Calculated properties

formula, space group, theory, result
Gd4O7Se3Si2, I41/amd, r²SCAN, Si–O nearest-neighbor distance 1.63 angstrom; Gd–O nearest-neighbor distance 2.32 angstrom; Gd–Se nearest-neighbor distance 2.91 angstrom
C11H9NO2, P-1, HSE06, calculated bandgap energy 2.46 eV